With optPBE-vdW, we obtain for cubic TaW (Fd-3m) a wavenumber of the lowest-lying optical phonon at the Brillouin zone centre (negative if imaginary) of 158.2 cm-1. Calculations on Cu2CdGeS4 (I-42m) with DFT (r2SCAN) yield a wavenumber of the lowest-lying optical phonon at the Brillouin zone centre (negative if imaginary) of 60.71 cm-1. With SevenNet-0 (machine-learned potential), we obtain for YZnGa5 (P4/mmm) a wavenumber of the lowest-lying optical phonon at the Brillouin zone centre (negative if imaginary) of 23.47 cm-1. With DFT (PBEsol), we obtain for tetragonal HfAu (P4/nmm) (on the lattice of TaAu) a wavenumber of the lowest-lying optical phonon at the Brillouin zone centre (negative if imaginary) of 72.87 cm-1. With SevenNet-0 (machine-learned potential), we obtain for BaZn2GeAs (I4mm) a wavenumber of the lowest-lying optical phonon at the Brillouin zone centre (negative if imaginary) of 40.17 cm-1. Calculations on rhombohedral Y<sub>3</sub>Ge<sub>2</sub> (R-3m) with BEEF-vdW yield a wavenumber of the lowest-lying optical phonon at the Brillouin zone centre (negative if imaginary) of 65.82 cm-1. With DFT (r2SCAN), we obtain for HfTiSnO6 (P312) a wavenumber of the lowest-lying optical phonon at the Brillouin zone centre (negative if imaginary) of 61.27 cm-1, a one-third of the trace of the high-frequency dielectric tensor of 5.059, a directionally averaged long-wavelength refractive index of 2.249 and a n<sub>e</sub> − n<sub>o</sub> of -0.205. With hybrid DFT (HSE06), we obtain for orthorhombic KCaBr<sub>3</sub> (Cmcm) (-0.75% biaxial strain in the (001) plane) a wavenumber of the lowest-lying optical phonon at the Brillouin zone centre (negative if imaginary) of 37.90 cm-1. With DFT (r2SCAN), we obtain for orthorhombic V<sub>2</sub>MoO<sub>8</sub> (Cmm2) (-2.25% uniaxial strain along [010], other dimensions held) a wavenumber of the lowest-lying optical phonon at the Brillouin zone centre (negative if imaginary) of -172.1 cm-1, a one-third of the trace of the high-frequency dielectric tensor of 5.602 and a directionally averaged long-wavelength refractive index of 2.367. With hybrid DFT (HSE06), we obtain for β-MoGe<sub>2</sub> (I4/mmm) (+0.8% uniaxial strain along [001]) a wavenumber of the lowest-lying optical phonon at the Brillouin zone centre (negative if imaginary) of 190.6 cm-1. Calculations on orthorhombic TiIrSi<sub>2</sub> (Pmn2<sub>1</sub>) with DFT (PBEsol) yield a wavenumber of the lowest-lying optical phonon at the Brillouin zone centre (negative if imaginary) of -48.79 cm-1. Calculations on Ca6PtAg (Amm2) (+0.75% uniaxial strain along [010]) with DFT (PBEsol) yield a wavenumber of the lowest-lying optical phonon at the Brillouin zone centre (negative if imaginary) of 56.61 cm-1.